harmonic transition-state theory on optB88-vdW//rev-vdW-DF2 run on elementary step Si2H6* → SiH3SiH2* + H* on the Ni-terminated (100) surface of δ-Ni2Si (axes b < a < c) (remark: the same calculation in rev-vdW-DF2 missed its lab check on barriers; it probably has a faster way to split) finished: log10 of the forward rate constant in s⁻¹ at 200 °C = 12.9, log10 of the forward rate constant in s⁻¹ at 300 °C = 12.9, log10 of the forward rate constant in s⁻¹ at 400 °C = 13.0, log10 of the reactive sticking coefficient at 300 °C = 0.0
harmonic transition-state theory on optB88-vdW//rev-vdW-DF2 run on elementary step CH2NH2* → CHNH2* + H* at the Al/Ni-terminated (110) surface of NiAl (remark: the same calculation in rev-vdW-DF2 missed its lab check on barriers) finished: log10 of the forward rate constant in s⁻¹ at 200 °C = 6.2, log10 of the forward rate constant in s⁻¹ at 300 °C = 7.3, log10 of the forward rate constant in s⁻¹ at 400 °C = 8.1, common logarithm of the rate constant of the back reaction in s⁻¹ per site, at 300 °C and unit coverages = 8.9
harmonic transition-state theory on rev-vdW-DF2 run on SiN* + * → N* + Si* on Mo(321), with * a surface site (remark: this method missed its lab check on barriers; the barrier may be too low, as DFT didn't follow the whole path) finished: log10 of the forward rate constant in s⁻¹ at 200 °C = 8.9, log10 of the forward rate constant in s⁻¹ at 300 °C = 9.6, log10 of the forward rate constant in s⁻¹ at 400 °C = 10.1, common logarithm of the rate constant of the back reaction in s⁻¹ per site, at 300 °C and unit coverages = 5.6
harmonic transition-state theory on rev-vdW-DF2 run on CHNH* → CH* + NH* on the N-terminated ε-TaN(10-11) surface (remark: this method missed its lab check on barriers) finished: log10 of the forward rate constant in s⁻¹ at 200 °C = -3.8, log10 of the forward rate constant in s⁻¹ at 300 °C = -0.8, log10 of the forward rate constant in s⁻¹ at 400 °C = 1.3, common logarithm of the rate constant of the back reaction in s⁻¹ per site, at 300 °C and unit coverages = -9.1
harmonic transition-state theory on rev-vdW-DF2 run on the reaction CH2CCCHCH2CHC* → CCHCH2CHC* + CH2C* on Ir(111) (remark: this method missed its lab check on barriers) finished: log10 of the forward rate constant in s⁻¹ at 200 °C = 5.2, log10 of the forward rate constant in s⁻¹ at 300 °C = 6.6, log10 of the forward rate constant in s⁻¹ at 400 °C = 7.7, common logarithm of the rate constant of the back reaction in s⁻¹ per site, at 300 °C and unit coverages = -2.1
harmonic transition-state theory on rev-vdW-DF2 run on splitting of adsorbed SiBr3N(CH3)2 into adsorbed SiBr2N(CH3)2 and one bromine adatom on the silicon-terminated (10-11) plane of hexagonal MoSi2 (remark: this method missed its lab check on barriers; the saddle is mainly another motion than the bond's breaking) finished: log10 of the forward rate constant in s⁻¹ at 200 °C = 4.9, log10 of the forward rate constant in s⁻¹ at 300 °C = 6.0, log10 of the forward rate constant in s⁻¹ at 400 °C = 6.8, log10 of the reactive sticking coefficient at 300 °C = -6.1
harmonic transition-state theory on RPBE//rev-vdW-DF2 run on formation of surface-bound ethylcyclopentadienyl and SiH2 from adsorbed cyclo[C(CH2CH3)(SiH2)CHCHCHCH] on the mixed Ni–Si termination of NiSi(111) (remark: a lower path, on which other bonds change too, may exist) finished: log10 of the forward rate constant in s⁻¹ at 200 °C = 6.6, log10 of the forward rate constant in s⁻¹ at 300 °C = 8.0, log10 of the forward rate constant in s⁻¹ at 400 °C = 9.0, common logarithm of the rate constant of the back reaction in s⁻¹ per site, at 300 °C and unit coverages = -0.3
harmonic transition-state theory on rev-vdW-DF2 run on reaction Mo(N(CH3)2)(NH2)* + H* → Mo(NH2)* + HN(CH3)2* on Mo/N-terminated β-Mo2N(001) (remark: this method missed its lab check on barriers; the saddle is only one stage's, and another may be higher; DFT didn't follow the whole path) finished: log10 of the forward rate constant in s⁻¹ at 200 °C, per site at unit coverages = -5.4, log10 of the forward rate constant in s⁻¹ at 300 °C, per site at unit coverages = -2.1, log10 of the forward rate constant in s⁻¹ at 400 °C, per site at unit coverages = 0.2, common logarithm of the rate constant of the back reaction in s⁻¹ per site, at 300 °C and unit coverages = 8.5
harmonic transition-state theory on rev-vdW-DF2 run on reaction RuCp2* → Ru(Cp)* + (Cp)* on Ru(0001) precovered with 10.1 H per nm², supercell area of 1.59 nm² (remark: this method missed its lab check on clean surfaces' barriers; the search may have missed a lower arrangement of the layer; DFT didn't follow the whole path; may be too fast, as any rise to the separated fragments isn't counted) finished: log10 of the forward rate constant in s⁻¹ at 200 °C = -0.9, log10 of the forward rate constant in s⁻¹ at 300 °C = 1.4, log10 of the forward rate constant in s⁻¹ at 400 °C = 3.0, log₁₀ of the reaction probability per gas-surface collision at 300 °C, without blocking by the layer = -7.4
harmonic transition-state theory on RPBE//rev-vdW-DF2 run on AlH2(CH3)* → AlH(CH3)* + H* on the Al-terminated θ-CuAl2(001) surface finished: log10 of the forward rate constant in s⁻¹ at 200 °C = 10.0, log10 of the forward rate constant in s⁻¹ at 300 °C = 10.6, log10 of the forward rate constant in s⁻¹ at 400 °C = 11.0, common logarithm of the rate constant of the back reaction in s⁻¹ per site, at 300 °C and unit coverages = 11.6, log10 of the reactive sticking coefficient at 300 °C = 0.0
harmonic transition-state theory on optB88-vdW//rev-vdW-DF2 run on loss of F from Al(CH3CH(CH2)CH3)F* forming Al(CH3CH(CH2)CH3)* and F* over Al3Ta(110) (Al-terminated) (remark: the same calculation in rev-vdW-DF2 missed its lab check on barriers) finished: log10 of the forward rate constant in s⁻¹ at 200 °C = 6.3, log10 of the forward rate constant in s⁻¹ at 300 °C = 7.6, log10 of the forward rate constant in s⁻¹ at 400 °C = 8.5
harmonic transition-state theory on optB88-vdW//rev-vdW-DF2 run on the reaction COOH* → CO* + OH* on Rh(111) (remark: the same calculation in rev-vdW-DF2 missed its lab check on barriers) finished: log10 of the forward rate constant in s⁻¹ at 200 °C = 9.0, log10 of the forward rate constant in s⁻¹ at 300 °C = 9.8, log10 of the forward rate constant in s⁻¹ at 400 °C = 10.4, common logarithm of the rate constant of the back reaction in s⁻¹ per site, at 300 °C and unit coverages = 4.3
harmonic transition-state theory on optB88-vdW//rev-vdW-DF2 run on decomposition of *CH3CC to *CH3C and *C over CsCl-type RuSi(110) with mixed Ru/Si termination (remark: the same calculation in rev-vdW-DF2 missed its lab check on barriers; a much lower path may exist) finished: log10 of the forward rate constant in s⁻¹ at 200 °C = -3.9, log10 of the forward rate constant in s⁻¹ at 300 °C = -1.0, log10 of the forward rate constant in s⁻¹ at 400 °C = 1.0, common logarithm of the rate constant of the back reaction in s⁻¹ per site, at 300 °C and unit coverages = 3.8
harmonic transition-state theory on rev-vdW-DF2 run on the reaction HF* → F* + H* on Al-terminated γ-TiAl(110) (remark: this method missed its lab check on barriers) finished: log10 of the forward rate constant in s⁻¹ at 200 °C = 10.6, log10 of the forward rate constant in s⁻¹ at 300 °C = 10.7, log10 of the forward rate constant in s⁻¹ at 400 °C = 10.8, common logarithm of the rate constant of the back reaction in s⁻¹ per site, at 300 °C and unit coverages = -3.4, log10 of the reactive sticking coefficient at 300 °C = -0.8
harmonic transition-state theory on RPBE//rev-vdW-DF2 run on the reaction SiH3Cl* → SiH3* + Cl* on Si-terminated C54-TiSi2(111) precovered with 8.8 Si per nm², 1.36 nm² cell (remark: the reactant is unbound in this method, so this means little) finished: log10 of the forward rate constant in s⁻¹ at 200 °C = 2.9, log10 of the forward rate constant in s⁻¹ at 300 °C = 4.3, log10 of the forward rate constant in s⁻¹ at 400 °C = 5.4
harmonic transition-state theory on RPBE//rev-vdW-DF2 run on adsorbed MoOCl4 + adsorbed Si → adsorbed MoOCl3 + adsorbed SiCl on Si-terminated Mo3Si(110) finished: log10 of the forward rate constant in s⁻¹ at 200 °C, per site at unit coverages = 7.6, log10 of the forward rate constant in s⁻¹ at 300 °C, per site at unit coverages = 8.5, log10 of the forward rate constant in s⁻¹ at 400 °C, per site at unit coverages = 9.2, common logarithm of the rate constant of the back reaction in s⁻¹ per site, at 300 °C and unit coverages = 5.7
harmonic transition-state theory on rev-vdW-DF2 run on elementary step SiHF* → SiF* + H* at the Si/Ti-terminated (0001) surface of Ti5Si3 (remark: this method missed its lab check on barriers; the program warned about an electronic state; the barrier may be too low, as DFT didn't follow the whole path) finished: log10 of the forward rate constant in s⁻¹ at 200 °C = 5.5, log10 of the forward rate constant in s⁻¹ at 300 °C = 6.8, log10 of the forward rate constant in s⁻¹ at 400 °C = 7.7, common logarithm of the rate constant of the back reaction in s⁻¹ per site, at 300 °C and unit coverages = 1.1
harmonic transition-state theory on r²SCAN+rVV10//rev-vdW-DF2 run on the reaction TiCpCl3* → TiCpCl2* + Cl* on Al-terminated Al3Ti(110) (remark: the same calculation in rev-vdW-DF2 missed its lab check on barriers; may include the slab's own magnetism) finished: log10 of the forward rate constant in s⁻¹ at 200 °C = 7.8, log10 of the forward rate constant in s⁻¹ at 300 °C = 8.6, log10 of the forward rate constant in s⁻¹ at 400 °C = 9.1, common logarithm of the rate constant of the back reaction in s⁻¹ per site, at 300 °C and unit coverages = 1.7, log10 of the reactive sticking coefficient at 300 °C = 0.0
harmonic transition-state theory on rev-vdW-DF2 run on the reaction cyclo[CH(SiI3)CHCHCHCH]* → (Cp)* + SiI3* on Si-terminated CoSi2(111) (remark: this method missed its lab check on barriers) finished: log10 of the forward rate constant in s⁻¹ at 200 °C = 3.5, log10 of the forward rate constant in s⁻¹ at 300 °C = 5.4, log10 of the forward rate constant in s⁻¹ at 400 °C = 6.8, common logarithm of the rate constant of the back reaction in s⁻¹ per site, at 300 °C and unit coverages = -2.6, log10 of the reactive sticking coefficient at 300 °C = -4.8
harmonic transition-state theory on r²SCAN+rVV10//rev-vdW-DF2 run on WOBr2(ads) → WBr2(ads) + O(ads) on the W(110) surface (remark: the same calculation in rev-vdW-DF2 missed its lab check on barriers) finished: log10 of the forward rate constant in s⁻¹ at 200 °C = 9.5, log10 of the forward rate constant in s⁻¹ at 300 °C = 10.0, log10 of the forward rate constant in s⁻¹ at 400 °C = 10.3, common logarithm of the rate constant of the back reaction in s⁻¹ per site, at 300 °C and unit coverages = 1.6
harmonic transition-state theory on rev-vdW-DF2 run on reaction RhCp(CO)2* + H* → Rh(CO)2* + CpH* on Al/Rh-terminated RhAl(110) (remark: this method missed its lab check on barriers; the saddle has no imaginary mode on a rigid slab; the saddle is only one stage's, and another may be higher; the barrier may be too low, as DFT didn't follow the whole path; DFT didn't follow the whole path) finished: log10 of the forward rate constant in s⁻¹ at 200 °C, per site at unit coverages = 0.7, log10 of the forward rate constant in s⁻¹ at 300 °C, per site at unit coverages = 2.9, log10 of the forward rate constant in s⁻¹ at 400 °C, per site at unit coverages = 4.4, common logarithm of the rate constant of the back reaction in s⁻¹ per site, at 300 °C and unit coverages = 0.1
harmonic transition-state theory on r²SCAN+rVV10//rev-vdW-DF2 run on NH3 + O → NH2 + OH reaction with all species adsorbed on Co(0001) (remark: the same calculation in rev-vdW-DF2 missed its lab check on barriers; a lower minimum lies just before the saddle) finished: log10 of the forward rate constant in s⁻¹ at 200 °C, per site at unit coverages = 6.2, log10 of the forward rate constant in s⁻¹ at 300 °C, per site at unit coverages = 7.4, log10 of the forward rate constant in s⁻¹ at 400 °C, per site at unit coverages = 8.2
harmonic transition-state theory on rev-vdW-DF2 run on the reaction CH3CHCHC* → CH2CHCHC* + H* on Si-terminated TiSi(210) (axes b < c < a) (remark: this method missed its lab check on barriers) finished: log10 of the forward rate constant in s⁻¹ at 200 °C = 3.8, log10 of the forward rate constant in s⁻¹ at 300 °C = 5.3, log10 of the forward rate constant in s⁻¹ at 400 °C = 6.3, common logarithm of the rate constant of the back reaction in s⁻¹ per site, at 300 °C and unit coverages = 8.3
harmonic transition-state theory on optB88-vdW//rev-vdW-DF2 run on the reaction AlCl2* + CoCl2* → AlCl3* + CoCl* on Al/Co-terminated CoAl(110) (remark: the same calculation in rev-vdW-DF2 missed its lab check on barriers; the program warned about an electronic state; only an estimate, as no saddle converged) finished: log10 of the forward rate constant in s⁻¹ at 200 °C, per site at unit coverages = 12.0, log10 of the forward rate constant in s⁻¹ at 300 °C, per site at unit coverages = 12.2, log10 of the forward rate constant in s⁻¹ at 400 °C, per site at unit coverages = 12.3, common logarithm of the rate constant of the back reaction in s⁻¹ per site, at 300 °C and unit coverages = 9.5